## ScNb2B4 (Immm), (010) surface, 6.7 Å film
GGA-PBEsol results
WF: 4.2 eV